Computed values

| Formula | Space group | Theory | States at the Fermi level [per eV per atom] |
|---|---|---|---|
| rock-salt PuTe | - | r2SCAN+rVV10 | 1.08 |
| orthorhombic Zn8Pt2Pd | Immm | DFT-r2SCAN | 0.26 |
| tetragonal Ni3CoY2Si4 | P-4m2 | DFT-r2SCAN | 0.43 |
| monoclinic Ni3PS | P2_1/m | DFT-r2SCAN | 0.77 |
| orthorhombic Co5CaGe3 | Cmcm | DFT-r2SCAN | 0.48 |
| TaCo | R-3m | DFT-r2SCAN | 0.85 |
| orthorhombic Pt2Sc3Si3 | Cmcm | DFT-r2SCAN | 0.30 |
| ZrAlB4 | P6/mmm | DFT-r2SCAN | 0.19 |
| monoclinic Zn2RhY8 | C2/m | DFT-r2SCAN | 0.60 |
| VRhPdZn | P4mm | DFT-r2SCAN | 0.44 |
| orthorhombic RhY3Se2 | Immm | DFT-r2SCAN | 0.50 |
| cubic Sc3SeS3 | I4_132 | DFT-r2SCAN | 0.38 |